DFT results

Task: estimate the DFT-HSE06 result for PtAuAg2 (P4mm).
Answer: calculated energy band gap 0.00 eV